Simulation summary

Compound, Symmetry, Functional, Result
AuV3O6, P2/m, r2SCAN+U, density 5.79 g/cm3; energy above the lowest-energy combination of other phases 130 meV atom⁻¹
Ra2Sn, Pnma, r2SCAN meta-GGA, density 6.48 g/cm3; energy above the lowest-energy combination of other phases -54 meV atom⁻¹; cohesion energy 2.69 eV per atom